Calculations on neutral vanadium on the antimony site in Ti6VSb2 (space group P-62m, hexagonal) (27-atom host supercell) with SCAN+rVV10 yield a DOS within ~0.4 eV of E_F of 1.032 states/eV per atom. With revTPSS, we obtain for SnC (space group P2/m) a DOS within ~0.4 eV of E_F of 0.084 states/eV per atom. Calculations on a neutral germanium vacancy (site 1 of 3) in Sr2Ir3AgGe4 (space group C222, orthorhombic) (30-atom host supercell) with HSE06 yield a DOS within ~0.4 eV of E_F of 0.470 states/eV per atom. Calculations on Rh substituting for Si (6-fold site) in Pt2Si3 (space group P63/mmc) (4.17% Rh) with PBEsol yield a DOS within ~0.4 eV of E_F of 0.303 states/eV per atom.